{"formula": "HCO on the (0001) surface of ruthenium precovered with 2.9 PF3 species per nm²", "case": "1.02 nm² cell", "xc": "rev-vdW-DF2", "net Bader charge of the adsorbate [e]": -0.55, "ΔΦ (after minus before adsorption) [eV]": -0.11, "ω_max of the adsorbate (harmonic) [cm^-1]": 2925}